Calculated properties

WCrSi4 (space group Cmmm), (100) surface, 4.4 Å film by DFT (PBE) (remark: doubtful: it includes the strain energy of another functional's geometry) => E_surf 2.06 J/m2
W (wolfram), (111)-oriented surface, 10.9 Å film by PET-MAD-S 1.6 (machine-learned potential) => E_surf 4.00 J/m2; vs measured: W (bcc, Im-3m): mean surface energy = 2.8 J/m²
β-elemental tin, (110)-oriented surface, 6.3 Å film by DFT (PBE) => E_surf 0.58 J/m2; vs measured: Sn (I41/amd): mean surface energy = 0.685 J/m² (solid-vapour, at the melting point)
Ag1 Co1 (space group P-6m2), (11-20)-oriented surface, 8.1 Å film by DFT (PBE) => E_surf 0.88 J/m2
ordered Hf0.5Ti0.5Si2 (space group Amm2), (010)-oriented surface, 3.6 Å film by RPBE (remark: doubtful: it includes the strain energy of another functional's geometry) => E_surf 1.87 J/m2
ordered Hg0.5Cd0.5 (space group R-3m), (11-20)-oriented surface, 7.1 Å film by DFT (PBE) => E_surf 0.30 J/m2
C1 In2 S1 (space group R3m), (11-20)-oriented surface, 3.8 Å film by PET-OMat-S (machine-learned potential) => E_surf 0.60 J/m2
Cu3 In2 O6 Sc1 (space group C2/m), (010)-oriented surface, 14.8 Å film by PBE+U (remark: doubtful: it includes the strain energy of another functional's geometry) => E_surf 0.98 J/m2
CoFe (space group C2/m), (100) surface, 12.7 Å film by MEAM (force field) => E_surf 2.42 J/m2
Co1 Mo1 Ti1 (space group Ima2), (010)-oriented surface, 8.8 Å film by DFT (PBEsol) => E_surf 2.91 J/m2
Ge1 Ni1 Pd1 (space group Amm2), (010)-oriented surface, 16.6 Å film by DFT (PBE) => E_surf 1.50 J/m2
CsCl-type ScAg, (110)-oriented surface, 7.2 Å film by r2SCAN+rVV10 (remark: doubtful: it includes the strain energy of another functional's geometry) => E_surf 1.44 J/m2